With r²SCAN, we obtain for AgPdCuSn (#119) a bulk resistivity × MFP, basal plane of 9.339 10⁻¹⁶ Ω m² and a bulk resistivity × MFP, c direction of 8.720 10⁻¹⁶ Ω m².
With r²SCAN, we obtain for Pt (#225) (+2.25% biaxial strain in the (111) plane) a bulk resistivity × MFP, basal plane of 4.173 10⁻¹⁶ Ω m², a bulk resistivity × MFP, c direction of 3.096 10⁻¹⁶ Ω m², an energy difference ΔE with respect to the unstrained lattice of 11.73 meV atom⁻¹ and a half-trace of the in-plane stress tensor (compression negative) of 5.670 GPa.
Calculations on LaScPS (#160) (on the lattice of LaYPS) with r²SCAN yield a bulk resistivity × MFP, basal plane of 18.22 10⁻¹⁶ Ω m² and a bulk resistivity × MFP, c direction of 19.03 10⁻¹⁶ Ω m².
With GGA-PBEsol, we obtain for ordered Hf0.5Zr1.5Pd (#99) a bulk resistivity × MFP, basal plane of 11.98 10⁻¹⁶ Ω m², a bulk resistivity × MFP, c direction of 15.01 10⁻¹⁶ Ω m², a Poisson's ratio (Voigt–Reuss–Hill average) of 0.332, a polycrystalline P-wave velocity of 4.667 km s⁻¹, an aggregate shear-wave velocity VS of 2.341 km s⁻¹ and a Debye temperature from elastic constants of 291.6 K.